Simulation summary

Ta2Mn3Si [P63/mmc] / r²SCAN / Ta 5d partial density of states at the Fermi level per eV per Ta atom: 0.65 / Mn 3d partial density of states at the Fermi level per eV per Mn atom: 0.76 / Si 3p partial density of states at the Fermi level per eV per Si atom: 0.22
Ti8Mo2Mn [C2/m] / r²SCAN / Ti 3d partial density of states at the Fermi level per eV per Ti atom: 1.01 / Mo 4d partial density of states at the Fermi level per eV per Mo atom: 0.50 / Mn 3d partial density of states at the Fermi level per eV per Mn atom: 0.60
CoRh5Ir6 [Immm] / r²SCAN / Co 3d partial density of states at the Fermi level per eV per Co atom: 1.03 / Rh 4d partial density of states at the Fermi level per eV per Rh atom: 1.01 / Ir 5d partial density of states at the Fermi level per eV per Ir atom: 0.94
Co16Ni13 [I-43m] / r²SCAN / Co 3d partial density of states at the Fermi level per eV per Co atom: 0.63 / Ni 3d partial density of states at the Fermi level per eV per Ni atom: 0.79
Fe6IrGe [P4/mmm] / r²SCAN / Fe 3d partial density of states at the Fermi level per eV per Fe atom: 0.62 / Ir 5d partial density of states at the Fermi level per eV per Ir atom: 0.30 / Ge 4s partial density of states at the Fermi level per eV per Ge atom: 0.062 / Ge 4p partial density of states at the Fermi level per eV per Ge atom: 0.26
SrGa2Si2 [P-3m1] / r²SCAN / Sr 4d partial density of states at the Fermi level per eV per Sr atom: 0.13 / Ga 4s partial density of states at the Fermi level per eV per Ga atom: 0.063 / Ga 4p partial density of states at the Fermi level per eV per Ga atom: 0.064 / Si 3p partial density of states at the Fermi level per eV per Si atom: 0.17
Cu2GaAl [Pmmn] / r²SCAN / Cu 3d partial density of states at the Fermi level per eV per Cu atom: 0.054 / Ga 4s partial density of states at the Fermi level per eV per Ga atom: 0.044 / Ga 4p partial density of states at the Fermi level per eV per Ga atom: 0.19 / Al 3p partial density of states at the Fermi level per eV per Al atom: 0.13
Ba2Ga5Ge3 [Ibam] / r²SCAN / Ba 5d partial density of states at the Fermi level per eV per Ba atom: 0.26 / Ga 4s partial density of states at the Fermi level per eV per Ga atom: 0.067 / Ga 4p partial density of states at the Fermi level per eV per Ga atom: 0.21 / Ge 4s partial density of states at the Fermi level per eV per Ge atom: 0.049 / Ge 4p partial density of states at the Fermi level per eV per Ge atom: 0.21
SrPdSnGe2 [I4mm] / r²SCAN / Sr 4d partial density of states at the Fermi level per eV per Sr atom: 0.19 / Pd 4d partial density of states at the Fermi level per eV per Pd atom: 0.21 / Sn 5s partial density of states at the Fermi level per eV per Sn atom: 0.039 / Sn 5p partial density of states at the Fermi level per eV per Sn atom: 0.30 / Ge 4s partial density of states at the Fermi level per eV per Ge atom: 0.059 / Ge 4p partial density of states at the Fermi level per eV per Ge atom: 0.38
Ni5Cu3Zn3 [P1] / r²SCAN / Ni 3d partial density of states at the Fermi level per eV per Ni atom: 0.87 / Cu 3d partial density of states at the Fermi level per eV per Cu atom: 0.11 / Zn 3d partial density of states at the Fermi level per eV per Zn atom: 0.011
Ba5AgAu2 [I4/mcm] / r²SCAN / Ba 5d partial density of states at the Fermi level per eV per Ba atom: 0.93 / Ag 4d partial density of states at the Fermi level per eV per Ag atom: 0.025 / Au 5d partial density of states at the Fermi level per eV per Au atom: 0.037
Ca2Pd3CuSn4 [P-4m2] / r²SCAN / Ca 3d partial density of states at the Fermi level per eV per Ca atom: 0.36 / Pd 4d partial density of states at the Fermi level per eV per Pd atom: 0.22 / Cu 3d partial density of states at the Fermi level per eV per Cu atom: 0.12 / Sn 5s partial density of states at the Fermi level per eV per Sn atom: 0.054 / Sn 5p partial density of states at the Fermi level per eV per Sn atom: 0.50
CrMnFe2 [F-43m] / r²SCAN / Cr 3d partial density of states at the Fermi level per eV per Cr atom: 0.40 / Mn 3d partial density of states at the Fermi level per eV per Mn atom: 0.20 / Fe 3d partial density of states at the Fermi level per eV per Fe atom: 0.21
Y2Co2SnC [Immm] / r²SCAN / Y 4d partial density of states at the Fermi level per eV per Y atom: 0.65 / Co 3d partial density of states at the Fermi level per eV per Co atom: 0.75 / Sn 5s partial density of states at the Fermi level per eV per Sn atom: 0.010 / Sn 5p partial density of states at the Fermi level per eV per Sn atom: 0.43 / C 2p partial density of states at the Fermi level per eV per C atom: 0.20
Y2MnZnC [P4/mmm] / r²SCAN / Y 4d partial density of states at the Fermi level per eV per Y atom: 0.81 / Mn 3d partial density of states at the Fermi level per eV per Mn atom: 0.47 / Zn 3d partial density of states at the Fermi level per eV per Zn atom: 0.014 / C 2p partial density of states at the Fermi level per eV per C atom: 0.11
Ca3Cu6Ga5 [Immm] / r²SCAN / Ca 3d partial density of states at the Fermi level per eV per Ca atom: 0.32 / Cu 3d partial density of states at the Fermi level per eV per Cu atom: 0.11 / Ga 4s partial density of states at the Fermi level per eV per Ga atom: 0.053 / Ga 4p partial density of states at the Fermi level per eV per Ga atom: 0.52
Y2ScIrGa3Ge2 [Amm2] / r²SCAN / Ge 4p partial density of states at the Fermi level per eV per Ge atom: 0.075
CaNi2Ge2 [I4/mmm] / r²SCAN / Ca 3d partial density of states at the Fermi level per eV per Ca atom: 0.35 / Ni 3d partial density of states at the Fermi level per eV per Ni atom: 0.73 / Ge 4s partial density of states at the Fermi level per eV per Ge atom: 0.042 / Ge 4p partial density of states at the Fermi level per eV per Ge atom: 0.41
SrPt4Zn8 [I4/mmm] / r²SCAN / Sr 4d partial density of states at the Fermi level per eV per Sr atom: 0.67 / Pt 5d partial density of states at the Fermi level per eV per Pt atom: 0.20 / Zn 3d partial density of states at the Fermi level per eV per Zn atom: 0.009
CoRh2TeO8 [Cmmm] / r2SCAN+U / Co 3d partial density of states at the Fermi level per eV per Co atom: 0.087 / Rh 4d partial density of states at the Fermi level per eV per Rh atom: 0.12 / Te 5s partial density of states at the Fermi level per eV per Te atom: 0.001 / Te 5p partial density of states at the Fermi level per eV per Te atom: 0.001 / O 2p partial density of states at the Fermi level per eV per O atom: 0.033
VCr3Mn4 [Pmmm] / r²SCAN / V 3d partial density of states at the Fermi level per eV per V atom: 0.24 / Cr 3d partial density of states at the Fermi level per eV per Cr atom: 0.59 / Mn 3d partial density of states at the Fermi level per eV per Mn atom: 0.17
DyTc2 [P63/mmc] / r²SCAN / Dy 5d partial density of states at the Fermi level per eV per Dy atom: 0.48 / Tc 4d partial density of states at the Fermi level per eV per Tc atom: 1.30
Ti3TaFe8 [R3m] / r²SCAN / Ti 3d partial density of states at the Fermi level per eV per Ti atom: 0.63 / Ta 5d partial density of states at the Fermi level per eV per Ta atom: 0.66 / Fe 3d partial density of states at the Fermi level per eV per Fe atom: 0.44
Ba6Ru3O14 [P3] / r²SCAN / Ba 5d partial density of states at the Fermi level per eV per Ba atom: 0.048 / Ru 4d partial density of states at the Fermi level per eV per Ru atom: 1.49 / O 2p partial density of states at the Fermi level per eV per O atom: 0.28
MgAgZn2 [P4mm] / r²SCAN / Ag 4d partial density of states at the Fermi level per eV per Ag atom: 0.023 / Zn 3d partial density of states at the Fermi level per eV per Zn atom: 0.004
SrPd2In [R-3m] / r²SCAN / Sr 4d partial density of states at the Fermi level per eV per Sr atom: 0.37 / Pd 4d partial density of states at the Fermi level per eV per Pd atom: 0.20 / In 5s partial density of states at the Fermi level per eV per In atom: 0.058 / In 5p partial density of states at the Fermi level per eV per In atom: 0.64
Y2CTe [P63/mmc] / r²SCAN / Y 4d partial density of states at the Fermi level per eV per Y atom: 0.11 / C 2p partial density of states at the Fermi level per eV per C atom: 0.034 / Te 5s partial density of states at the Fermi level per eV per Te atom: 0.00 / Te 5p partial density of states at the Fermi level per eV per Te atom: 0.086
Ba2Ni2CuN2 [Cmce] / r²SCAN / Ba 5d partial density of states at the Fermi level per eV per Ba atom: 0.27 / Ni 3d partial density of states at the Fermi level per eV per Ni atom: 0.46 / Cu 3d partial density of states at the Fermi level per eV per Cu atom: 0.064 / N 2p partial density of states at the Fermi level per eV per N atom: 0.21
ScHfS3 [P21/m] / r²SCAN / Sc 3d partial density of states at the Fermi level per eV per Sc atom: 0.98 / Hf 5d partial density of states at the Fermi level per eV per Hf atom: 1.23 / S 3p partial density of states at the Fermi level per eV per S atom: 0.11
Ti2Nb4C3S3 [C2/c] / r²SCAN / Ti 3d partial density of states at the Fermi level per eV per Ti atom: 0.55 / Nb 4d partial density of states at the Fermi level per eV per Nb atom: 0.48 / C 2p partial density of states at the Fermi level per eV per C atom: 0.061 / S 3p partial density of states at the Fermi level per eV per S atom: 0.092
CaAg4F7 [P-1] / r²SCAN / Ag 4d partial density of states at the Fermi level per eV per Ag atom: 0.17 / Ca 3d partial density of states at the Fermi level per eV per Ca atom: 0.003 / F 2p partial density of states at the Fermi level per eV per F atom: 0.047
La3Mn4Si4 [I-43m] / r²SCAN / La 5d partial density of states at the Fermi level per eV per La atom: 0.39 / La 4f partial density of states at the Fermi level per eV per La atom: 0.079 / Mn 3d partial density of states at the Fermi level per eV per Mn atom: 0.53 / Si 3p partial density of states at the Fermi level per eV per Si atom: 0.27